Calculated properties

| compound | space group | case | functional | remark | result |
|---|---|---|---|---|---|
| monoclinic InGaZnO4 | P2/m, no. 10 | Ga vacancy defect next to a substitutional Al impurity at the Ga site, Ga and Zn ordered in rows, charge -2, spin 1/2, about Cs symmetry, nucleus: Al with 5 O at 1.81 to 1.91 Å, part of the defect, 1.83 Å from the atom with the most spin | DD-PBE0 on HSE06 geometries | - | N↑ − N↓ in the atom's Voronoi cell -0.013 electrons |
| amorphous SiO2 with 4.1 OH/nm² | - | band of the Si-H stretch of SiH bonded to two Cl and O (one mode per cell) at the reacting site before the step O-SiHCl2* + H2O → O-SiHCl(OH)* + HCl (earlier: SiHCl3 binds at O-H and loses Cl as HCl), slab model with a cell area of 1.5 nm² | r²SCAN+rVV10 | one small patch, and a learned potential made the glass | mean length of the bonds involved in the stretch 1.462 angstrom; longitudinal interatomic force constant (Cartesian IFC) of the bond 18.8 eV/Å² |
| gas-phase abstraction from MoCl5 by SiCl3 to form MoCl4 and SiCl4 | - | - | collision theory for hard spheres 5 Å across | not checked against measurements; no saddle was found, and the real rate may be far lower | log10 k∞ at 100 °C (upper limit, k∞ in cm³ molecule⁻¹ s⁻¹) -9.6; log10 k∞ at 200 °C (upper limit, k∞ in cm³ molecule⁻¹ s⁻¹) -9.6; log10 k∞ at 300 °C (upper limit, k∞ in cm³ molecule⁻¹ s⁻¹) -9.5; log10 k∞ at 400 °C (upper limit, k∞ in cm³ molecule⁻¹ s⁻¹) -9.5 |
| SiH2 adsorbed on Si(100)-(2×1) with one OH and one H per dimer, all OH on the same side of the row | - | coverage 0.85 per nm², reacted: SiOH3 (with OH from the surface, on Si) | HSE06-D3//r²SCAN+rVV10 | not checked against measurements; other products may be lower | energy of reactive adsorption from the gas phase, negative for exothermic adsorption -3.30 eV |
| monoclinic HfO2 | P2_1/c, no. 14 | Rh in an interstitial position, net magnetization 0 μB (q = +1), 1 μB (q = 0) | r²SCAN | one charge is never the lowest (negative U); such energies were too low in their lab check | vertical photoionisation energy for electron release from charge state 0 2.56 eV |
| reaction Ru(cod)* → Ru* + cod* on Ru(0001) | - | cod: 1,5-cyclooctadiene | rev-vdW-DF2 | this method puts whole depositions too far uphill | reaction energy E_rxn, non-interacting separate adsorbates -0.14 eV |
| clean C54-TiSi2(001) | - | reaction SiMe3(NMe2) → SiMe3* + NMe2* (with further changes of bonds; SiMe3(NMe2) = (dimethylamino)trimethylsilane), 1.57 nm² periodic slab model | r²SCAN+rVV10 | this method missed its lab check on barriers; includes a rearrangement of the surface; the slab has a lower form | activation barrier from the adsorbed state 1.10 eV |
| Pd on Pt's site beside a vacancy of Se in free-standing monolayer 1T-PtSe2 | - | - | rev-vdW-DF2 | not checked against measurements | association energy (neutral defects, positive if bound) 0.24 eV |
| gas-phase dissociative ionization e⁻ + RhCp(CO)(PH3) → Rh(CO)(PH3) + Cp⁺ + 2 e⁻ | - | - | ωB97M-V//ωB97X-D3(BJ) | not checked against measurements | reaction threshold energy from thermochemistry at 0 K 11.73 eV |
| amorphous Al2O3 with 7.2 OH/nm² | - | Mo(C6H6)2 adsorbed on a full inhibitor layer of (dimethylamino)trimethylsilane (bound by SiMe3(NMe2) + H* → SiC3H9* + C2H7N; 2.7 per nm²), 1.11 nm² periodic slab model | optB88-vdW//r²SCAN+rVV10 | not checked against measurements; a structure isn't fully relaxed; one patch of a glass that a learned potential made; the slab has a lower form | molecular adsorption energy (negative if bound) -0.82 eV |
| *HI → *H + *I on Mo(110), I precoverage 6.2 atoms/nm² | - | periodic surface cell of 1.12 square nanometres | rev-vdW-DF2 | this method missed its lab check on clean surfaces' barriers | intrinsic activation energy of the surface step, from the adsorbed reactant 0.12 eV; transition-state energy relative to the separately adsorbed products 2.24 eV |
| the reaction CH3CCH3* → CH3CCH2* + H* on Al-terminated γ-TiAl(110) | - | - | rev-vdW-DF2 | not checked against measurements | reaction energy E_rxn, non-interacting separate adsorbates -0.57 eV |
| pristine (100) surface of TiN | - | reaction [CHO2]* + MoO2Cl2 → Cl* + [CHO2]MoO2Cl* at a full inhibitor layer of HCOOH (bound by HCOOH → CHO2* + ½ H2; 5.6 per nm²), surface cell area 1.78 nm², p = 10 Pa | transition-state theory on optB88-vdW//r²SCAN+rVV10 | not checked against measurements; from a constrained structure, not a true saddle; in the adsorbed product the ligand only bridges to the surface; the constraint may raise the top; the product can fall back, so it assumes a further step that takes 1 s; with estimated vibrations | base-10 logarithm of the per-site net rate in s⁻¹ at 250 °C, assuming no competing reactions -12.9; base-10 logarithm of the per-site net rate in s⁻¹ at 400 °C, assuming no competing reactions -13.2; base-10 logarithm of the per-site net rate in s⁻¹ at 550 °C, assuming no competing reactions -13.3 |
| a-ZrO2/a-SiO2 stack | - | Zr atom (bonded to 7 O at 2.03 to 2.23 Å; 6.2 Å into the amorphous ZrO2 from the interface) in a stack | r²SCAN ΔSCF on HSE06 geometries | atoms' shifts narrowly missed their lab check; one small model of the interface | core-level shift (CLS) of Zr 3d from its mean binding energy at interior sites of the amorphous ZrO2 -0.02 eV |
| wz-AlN:Mg,Ti with 16.7% Mg and 16.7% Ti as percentages of all cation sites | - | single-domain (0001) epitaxial film, -3% biaxial strain, alloy modeled by one Al32Mg8Ti8N48 SQS | GGA-PBEsol | the same calculation in r2SCAN+rVV10 missed its lab check | piezoelectric modulus d33,f of a laterally clamped film along the surface normal 3.56 pm/V |
| aq. reaction producing CH3COOH + GeH(SiH3)2(OSiH3) from CH3C(O)OOH + GeH(SiH3)3 | - | non-ionized species at 1 mol·L⁻¹ in pure water, solvent not modeled explicitly | ωB97M-V/SMD//B3LYP-D4 | checked against only a few measurements | reaction free energy at 25 °C -414.0 kJ mol⁻¹; ΔE_rxn (electronic) -417.8 kJ mol⁻¹ |
| β-Si3N4(0001) with 1.3 HF/nm² adsorbed on a surface initially bearing 6.0 F/nm² and 6.0 NH/nm² | - | in-plane supercell area: 1.50 nm2 | r²SCAN+rVV10 | a rebuilt layer, which a real surface needn't reach; from a provisional projection | mean ICOHP of the intact Si–N back bonds before modification, for surface Si bonded to 1 F of the added atoms -8.06 eV; bond-averaged ICOHP for intact back bonds from surface Si with 1 added F to neighboring N, after modification -8.40 eV |
| cubic Rh | Fm-3m, no. 225 | unsupported (110) film with a thickness of 0.67 nm, made, thickness: 5 atomic layers, top-side adsorbate: ordered O at 9.8 atoms/nm², temperature: 300 K, transport direction: [1-10] | PBEsol on rescaled r²SCAN geometries | not checked against measurements; functionals differ widely on its moments | ballistic Landauer conductance per unit width at μ − EF = -0.2 eV 13.4 G₀/nm; ballistic Landauer conductance per unit width at μ − EF = -0.1 eV 12.8 G₀/nm; ballistic Landauer conductance per unit width at μ − EF = +0.1 eV 11.0 G₀/nm; ballistic Landauer conductance per unit width at μ − EF = +0.2 eV 10.4 G₀/nm |
| initially bare AlN(10-10) surface at HF coverage of 3.2 nm⁻² | - | in-plane supercell area: 0.93 nm2 | rev-vdW-DF2//r²SCAN+rVV10 | - | surface-modification-induced change in vacuum level relative to the electrostatic potential at the slab center 1.17 eV |
| TiI4 adsorbate on a bare germanium (100) substrate, p(2×2) buckled-dimer surface | - | non-dissociative adsorption, θ = 0.78 nm⁻² | r²SCAN+rVV10 | this method missed its lab check; the gap nearly closes, so it's sensitive to the cell and method | E_slab+ads − E_slab − E_ads,free -2.05 eV |
| the reaction TaI5* + AlCl3* → AlCl3I* + TaI4* on Al-terminated Al3Ta(110) | - | - | harmonic transition-state theory on optB88-vdW//rev-vdW-DF2 | the same calculation in rev-vdW-DF2 missed its lab check on barriers; close to its periodic image, so may depend on the cell's size; further bonds break past the saddle | log10 of the site-normalized forward rate constant in s⁻¹ at unit coverages, 200 °C 5.6; log10 of the site-normalized forward rate constant in s⁻¹ at unit coverages, 300 °C 6.7; log10 of the site-normalized forward rate constant in s⁻¹ at unit coverages, 400 °C 7.5; log10 kb (s⁻¹ per site, unit coverages) at 300 °C 2.3 |
| gas-phase reaction As(NCO)3 → As(NCO)2 + NCO | - | - | a collision-limit estimate on CCSD(T)//PBE0-D3(BJ) | not checked against measurements | log10 of the upper-bound first-order rate constant (s⁻¹) in the high-pressure limit at 200 °C -16.2; log10 of the upper-bound first-order rate constant (s⁻¹) in the high-pressure limit at 300 °C -10.1; log10 of the upper-bound first-order rate constant (s⁻¹) in the high-pressure limit at 400 °C -5.8 |
| C2H6/Si0.5Ge0.5(100) adsorption system, clean p(2×2) substrate with buckled dimers | - | non-dissociative adsorption, θ = 0.82 nm⁻² | r²SCAN+rVV10 | one random arrangement of the alloy | net QTAIM charge of the adsorbate -0.02 e; vacuum-level change caused by the adsorbate -0.16 eV |
| AlCl3 on an otherwise clean Ag(111) surface | - | non-dissociative adsorption, θ = 0.87 nm⁻² | rev-vdW-DF2 | - | minimum Al-Ag distance between adsorbate Al and surface Ag 2.81 angstrom |
| GaCl2⁺ + Br + 2e⁻ channel in electron ionization of gaseous GaCl2Br | - | - | PBE0-D3(BJ)//ωB97X-D3(BJ) | not checked against measurements | reaction threshold energy from thermochemistry at 0 K 11.69 eV |
| HCOOH adsorbed on bare Co(0001) | - | coverage 1.19 per nm², intact | r²SCAN+rVV10 | this method missed its lab check | E_slab+ads − E_slab − E_ads,free -0.79 eV |
| gas-phase insertion reaction of SiH2 with NiCl2 giving Ni(SiH2Cl)Cl | - | - | ωB97X-D3(BJ) | a species has a lower, rearranged form; the bond is only partly broken in the product | nickel–chlorine distance across the broken bond in the product 2.25 angstrom; Mayer bond order of the broken Ni-Cl bond in the product 0.46; length of the new nickel–silicon bond in the reaction product 2.08 angstrom; Mayer bond order of the new Ni-Si bond in the product 1.04; length of the new silicon–chlorine bond in the reaction product 2.15 angstrom; Mayer bond order of the new Si-Cl bond in the product 0.86 |
| amorphous multicomponent oxide with In, Ga and Zn cations in a mole ratio of 1:1:2 | - | O atom (of a hydroxyl; neighbours Zn at 1.97 Å (which has 4 O), In at 2.13 Å (6 O); H at 0.986 Å; 0.99 Å from the defect) at interstitial H (charge +1; as a hydroxyl; nearest metals Zn at 2.6 Å, In at 2.6 Å, In at 2.8 Å, Zn at 2.8 Å and Ga at 3.0 Å), spectral broadening 1 eV, measured ZnO peak used as the energy calibration standard | r²SCAN with a full core hole | such values missed their lab check; a learned potential made the glass | X-ray absorption onset E_onset at the O K edge (0.25 Mb criterion) 532.88 eV; intensity-weighted mean energy of the O K-edge absorption (528–548 eV) 539.40 eV; energy of the 1st of 3 peaks in the oxygen K-edge X-ray absorption spectrum 536.8 eV; O K-edge photoabsorption peak location (no. 2 of 3) 538.8 eV; E_peak (O K-edge absorption, peak 3 of 3) 546.5 eV |
| SiF(a) → F(a) + Si(a) dissociation step on the W(110) facet | - | - | r²SCAN+rVV10//rev-vdW-DF2 | not checked against measurements | reaction energy E_rxn, non-interacting separate adsorbates 0.31 eV |
| aqueous Ge-H bond breaking on germanium (Ge(GeH3)(OH)2-H cluster) with HF as the etching species | - | with 3 extra explicit water molecules and 1 M etchant, via an associative route | ωB97M-V/SMD//B3LYP-D4 | this method missed its lab check | electronic energy of the reactant complex relative to the isolated reactants -36.0 kJ mol⁻¹; electronic energy of TS1 (Ge–F bond formation and 2 H transfers) relative to the separated reactants 5.1 kJ mol⁻¹; electronic energy of the intermediate adduct with respect to the isolated reactants -6.0 kJ mol⁻¹; TS2 electronic energy referenced to the free reactants (Ge-H bond-breaking and H-transfer step) 66.6 kJ mol⁻¹; ΔE_elec of the product complex vs. separated reactants -49.8 kJ mol⁻¹ |
| substitutional Nb on the Mo site next to Se vacancy in freestanding 2H-MoSe2 monolayer | - | - | HSE | not checked against measurements | association energy (neutral defects, positive if bound) 0.21 eV |